Calculated properties

- Al3Pt2 (10-10) in P-3m1, 3.6 Å film: r2SCAN+D3(BJ)-ATM N(E) within ~0.2 eV of EF 0.487 states/eV per atom
- Ag3KSe2 (100) in C2/m, 7.5 Å film: PET-OMAD-S (machine-learned potential) surface energy σ 0.43 J m-2
- ordered Mg0.5Zn0.5S0.5Se0.5 (11-20) in P3m1, 4.0 Å film: DFT-PBEsol IP 6.29 eV
- Tl3AsSe2S (010) in Cm, 4.8 Å film: WC electron affinity (EA) 2.52 eV
- ordered Ta0.5Nb0.5S4 in P422: optB88-vdW (remark: doubtful) N(E) within ~0.4 eV of EF 0.242 states/eV per atom
- NiPdSi2 (010) in Pmc21, 5.9 Å film: DFT-r2SCAN N(E) within ~0.2 eV of EF 0.550 states/eV per atom
- Ag2VAlO4 in P-3m1, neutral Ag vacancy, 32-atom cell, from the pure elements: DFT-PBE formation enthalpy -0.34 eV
- Hf5N5O2 in C2/m: DFT (LDA) N(E) within ~0.4 eV of EF 0.110 states/eV per atom